Task: estimate the DFT-HSE06 result for the Pd_Ge defect in germanium-I (in its lowest form at each charge) (remark: the spin is unsure).
Answer: (0/-1) charge transition level above the VBM at -1.5% hydrostatic volume change 0.470 eV, (0/-1) charge transition level above the VBM at +1.5% hydrostatic volume change 0.453 eV, ε(0/-1) − E_VBM at -2% (001) biaxial strain, lowest-energy orientation 0.493 eV, ε(0/-1) − E_VBM at +2% (001) biaxial strain, lowest-energy orientation 0.209 eV, CTL (0/-1) from the valence band edge at -1% strain, [110] uniaxial loading, most favourable orientation 0.422 eV and CTL (0/-1) from the valence band edge at +1% strain, [110] uniaxial loading, most favourable orientation 0.385 eV

Task: estimate the DFT-HSE06 result for the (Zn_Ga–Zn_Ga) defect complex in wurtzite gallium nitride (P63mc) (in its lowest form at each charge) (remark: the pair may not be bound; its two charges lie on unlike sites or axes; not checked against measurements).
Answer: (-1/-2) charge transition level above the VBM at -1.5% hydrostatic volume change 1.188 eV, (-1/-2) charge transition level above the VBM at +1.5% hydrostatic volume change 1.157 eV, ε(-1/-2) − E_VBM at -2% biaxial (001) strain 1.225 eV, ε(-1/-2) − E_VBM at +2% biaxial (001) strain 0.994 eV, CTL (-1/-2) from the valence band edge at -1% strain, [100] uniaxial loading, most favourable orientation 1.184 eV and CTL (-1/-2) from the valence band edge at +1% strain, [100] uniaxial loading, most favourable orientation 1.149 eV

Task: estimate the DFT-HSE06 result for the (Y_Hf–N_O) defect complex in hafnon (hafnium silicate) (in its lowest form at each charge) (remark: the pair may not be bound; the supercell may bias an open shell's anisotropy; not checked against measurements).
Answer: (0/-1) charge transition level above the VBM at -1.5% hydrostatic volume change 2.012 eV, (0/-1) charge transition level above the VBM at +1.5% hydrostatic volume change 2.000 eV, ε(0/-1) − E_VBM at -2% biaxial (001) strain 2.016 eV, ε(0/-1) − E_VBM at +2% biaxial (001) strain 1.992 eV, CTL (0/-1) from the valence band edge at -1% strain, [100] uniaxial loading, most favourable orientation 2.021 eV and CTL (0/-1) from the valence band edge at +1% strain, [100] uniaxial loading, most favourable orientation 2.018 eV

Task: estimate the DFT-HSE06 result for C on O's site next to C on O's site in HfZrO4 (Pc) (an ordered alloy, in its lowest form at each charge) (remark: its two charges lie on unlike sites or axes; not checked against measurements).
Answer: (+2/0) charge transition level above the VBM at -1.5% hydrostatic volume change 3.387 eV, (+2/0) charge transition level above the VBM at +1.5% hydrostatic volume change 3.390 eV, ε(+2/0) − E_VBM at -2% biaxial (001) strain 3.637 eV, ε(+2/0) − E_VBM at +2% biaxial (001) strain 3.137 eV, defect level E(+2/0) − Ev, uniaxially stressed along [100] to -1% strain 3.450 eV and defect level E(+2/0) − Ev, uniaxially stressed along [100] to +1% strain 3.320 eV

Task: estimate the DFT-HSE06 result for the (Zr_Al–O_N) defect complex in wurtzite aluminum nitride (in its lowest form at each charge) (remark: the spin is unsure; not checked against measurements).
Answer: (+1/0) charge transition level above the VBM at -1.5% hydrostatic volume change 4.445 eV, (+1/0) charge transition level above the VBM at +1.5% hydrostatic volume change 4.411 eV, ε(+1/0) − E_VBM at -2% biaxial (001) strain 4.617 eV, ε(+1/0) − E_VBM at +2% biaxial (001) strain 4.232 eV, CTL (+1/0) from the valence band edge at -1% strain, [100] uniaxial loading, most favourable orientation 4.438 eV and CTL (+1/0) from the valence band edge at +1% strain, [100] uniaxial loading, most favourable orientation 4.380 eV

Q: What does DFT-HSE06 give for the (O_i–Mo_In) defect complex in bixbyite indium oxide (Ia-3) (in its lowest form at each charge) (remark: the supercell may bias an open shell's anisotropy; not checked against measurements)?
A: The (+1/0) charge transition level above the VBM at -1.5% hydrostatic volume change is 2.316 eV, the (+1/0) charge transition level above the VBM at +1.5% hydrostatic volume change is 2.330 eV, the ε(+1/0) − E_VBM at -2% (001) biaxial strain, lowest-energy orientation is 2.299 eV, the ε(+1/0) − E_VBM at +2% (001) biaxial strain, lowest-energy orientation is 2.356 eV, the CTL (+1/0) from the valence band edge at -1% strain, [110] uniaxial loading, most favourable orientation is 2.327 eV and the CTL (+1/0) from the valence band edge at +1% strain, [110] uniaxial loading, most favourable orientation is 2.329 eV.

Task: estimate the DFT-HSE06 result for the (Ga_As–B_Ga) defect complex in zinc-blende gallium arsenide (F-43m) (in its lowest form at each charge) (remark: the spin is unsure).
Answer: (0/-1) charge transition level above the VBM at -1.5% hydrostatic volume change 0.531 eV, (0/-1) charge transition level above the VBM at +1.5% hydrostatic volume change 0.596 eV, ε(0/-1) − E_VBM at +2% (001) biaxial strain, lowest-energy orientation 0.504 eV, CTL (0/-1) from the valence band edge at -1% strain, [110] uniaxial loading, most favourable orientation 0.492 eV and CTL (0/-1) from the valence band edge at +1% strain, [110] uniaxial loading, most favourable orientation 0.542 eV

Task: estimate the DFT-HSE06 result for the (Hf_Y–Ca_Y) defect complex in cubic yttrium oxide (in its lowest form at each charge) (remark: the supercell may bias an open shell's anisotropy; unreliable, as a carrier is only weakly bound; not checked against measurements).
Answer: (0/-1) charge transition level above the VBM at -1.5% hydrostatic volume change 5.463 eV, (0/-1) charge transition level above the VBM at +1.5% hydrostatic volume change 5.374 eV, ε(0/-1) − E_VBM at -2% (001) biaxial strain, lowest-energy orientation 5.459 eV, ε(0/-1) − E_VBM at +2% (001) biaxial strain, lowest-energy orientation 5.315 eV, CTL (0/-1) from the valence band edge at -1% strain, [110] uniaxial loading, most favourable orientation 5.428 eV and CTL (0/-1) from the valence band edge at +1% strain, [110] uniaxial loading, most favourable orientation 5.403 eV

Q: What does DFT-HSE06 give for the (P_In–Cd_In) defect complex in zinc-blende indium phosphide (F-43m) (in its lowest form at each charge)?
A: The (+1/0) charge transition level above the VBM at -1.5% hydrostatic volume change is 1.249 eV, the (+1/0) charge transition level above the VBM at +1.5% hydrostatic volume change is 1.198 eV, the ε(+1/0) − E_VBM at -2% (001) biaxial strain, lowest-energy orientation is 1.163 eV, the ε(+1/0) − E_VBM at +2% (001) biaxial strain, lowest-energy orientation is 1.060 eV, the CTL (+1/0) from the valence band edge at -1% strain, [110] uniaxial loading, most favourable orientation is 1.151 eV and the CTL (+1/0) from the valence band edge at +1% strain, [110] uniaxial loading, most favourable orientation is 1.157 eV.

Q: What does DFT-HSE06 give for C on O's site next to Y on Hf's site in HfO2 (Pca21) (in its lowest form at each charge) (remark: the supercell may bias an open shell's anisotropy; its two charges lie on unlike sites or axes; not checked against measurements)?
A: The (0/-1) charge transition level above the VBM at -1.5% hydrostatic volume change is 3.353 eV, the (0/-1) charge transition level above the VBM at +1.5% hydrostatic volume change is 3.325 eV, the ε(0/-1) − E_VBM at +2% biaxial (001) strain is 3.911 eV and the defect level E(0/-1) − Ev, uniaxially stressed along [100] to +1% strain is 3.404 eV.

Task: estimate the DFT-HSE06 result for Sn on Si's site next to interstitial H in α-quartz SiO2 (P3221) (in its lowest form at each charge) (remark: the supercell may bias an open shell's anisotropy; not checked against measurements).
Answer: (+1/0) charge transition level above the VBM at -1.5% hydrostatic volume change 4.205 eV, (+1/0) charge transition level above the VBM at +1.5% hydrostatic volume change 4.061 eV, ε(+1/0) − E_VBM at -2% biaxial (001) strain 4.318 eV, ε(+1/0) − E_VBM at +2% biaxial (001) strain 3.919 eV, CTL (+1/0) from the valence band edge at -1% strain, [100] uniaxial loading, most favourable orientation 4.185 eV and CTL (+1/0) from the valence band edge at +1% strain, [100] uniaxial loading, most favourable orientation 4.089 eV

Q: What does DFT-HSE06 give for the (Si_Al–Ge_Al) defect complex in alpha-alumina (R-3c) (in its lowest form at each charge) (remark: not checked against measurements)?
A: The (0/-2) charge transition level above the VBM at -1.5% hydrostatic volume change is 6.863 eV, the (0/-2) charge transition level above the VBM at +1.5% hydrostatic volume change is 6.491 eV, the ε(0/-2) − E_VBM at -2% biaxial (001) strain is 7.026 eV, the ε(0/-2) − E_VBM at +2% biaxial (001) strain is 6.114 eV, the CTL (0/-2) from the valence band edge at -1% strain, [100] uniaxial loading, most favourable orientation is 6.737 eV and the CTL (0/-2) from the valence band edge at +1% strain, [100] uniaxial loading, most favourable orientation is 6.579 eV.